DFT results

Crystal  Space group  Method  Remark  Formation energy from the elements [eV atom⁻¹]
TiRh4Al5  P4/mmm  DFT (LDA)  -  -0.97
tetragonal Ti₂Fe₂In  P4/mbm  DFT-r2SCAN  doubtful  -0.11
trigonal W₃VS₂Se₄Te₂  P3m1  rev-vdW-DF2  -  -0.53
tetragonal SrMg₂SnGe  I4mm  optB88-vdW  doubtful: it includes the strain energy of another functional's geometry  -0.52